Simulation summary

m-HfO₂(001)/a-SiO₂ heterostructure, O vacancy (charge -1; spin moment 1 μB; 0.8 Å into the monoclinic HfO2 from the interface; nearest its centre are Hf at 1.7 Å, Hf at 1.8 Å and O at 2.5 Å) in a stack by PBEsol on HSE06 geometries (remark: atoms' shifts narrowly missed their lab check; one small model of the interface) => defect-induced Hf 4f core-level binding-energy shift without final-state effects, for an individual atom 1.7 Å from the defect centre -0.44 eV, defect-induced Hf 4f core-level binding-energy shift without final-state effects, for an individual atom 1.8 Å from the defect centre -0.46 eV, defect-induced O 1s core-level binding-energy shift without final-state effects, for an individual atom 2.5 Å from the defect centre -0.01 eV, defect-induced O 1s core-level binding-energy shift without final-state effects, for an individual atom 2.8 Å from the defect centre -0.09 eV, defect-induced O 1s core-level binding energy shift (initial-state approximation, single atom at 2.9 Å from the defect centre, lower-valued of 2 groups there) -0.39 eV, defect-induced chemical shift of the oxygen 1s binding energy (initial state, one atom, higher-valued of 2 environments at 2.9 Å from the defect centre) -0.26 eV
TiN(111)/Hf₀.₅Zr₀.₅O₂ (orthorhombic)/TiN(111) + 5.6 O/nm², interstitial O (1.2 Å outside the electrode's outer plane that the polarization points towards; nearest its centre are O at 0.0 Å, Hf at 2.0 Å and Ti at 2.1 Å) in a stack by PBEsol on r2SCAN geometries (remark: atoms' shifts narrowly missed their lab check; one small model of the interface; the oxide has a head-to-head domain wall; includes a wider rearrangement of the stack; atoms move off their sites) => defect-induced Hf 4f core-level binding-energy shift without final-state effects, for an individual atom 2.0 Å from the defect centre 0.20 eV, mean initial-state Ti 2p core-level shift (CLS) in binding energy due to the defect for 3 atoms at 2.1 Å from its centre 0.00 eV, defect-induced O 1s core-level binding-energy shift without final-state effects, for an individual atom 2.7 Å from the defect centre -0.22 eV, defect-induced O 1s core-level binding-energy shift without final-state effects, for an individual atom 2.8 Å from the defect centre -0.03 eV, mean initial-state N 1s core-level shift (CLS) in binding energy due to the defect for 2 atoms at 2.9 Å from its centre 0.01 eV, defect-induced O 1s core-level binding-energy shift without final-state effects, for an individual atom 2.9 Å from the defect centre 0.28 eV